Calculated properties

r²SCAN predicts that W$_{4}$Cu$_{2}$O$_{11}$Te$_{2}$ (space group Ccce, no. 68) has an average volume per atom of 16.0 Å3/atom.
HSE predicts that Ta$_{2}$Hf$_{2}$O$_{9}$ (space group Ima2, no. 46) has a computed band gap of 4.23 eV.
r²SCAN gives interstitial H in WReSi4 (space group P4/mmm) a binding energy E$_{b}$ of one inserted H atom of -1.81 eV, a change in cell volume induced by one extra hydrogen atom of 5.8 Å3 and a ΔM$_{tot}$ of the cell on adding one H atom of 0.00 Bohr magnetons.
r²SCAN predicts that Cu$_{2}$La$_{2}$Ge$_{2}$NH (space group P-4m2, no. 115) has a total magnetic moment per atom of 0.00 μB/atom.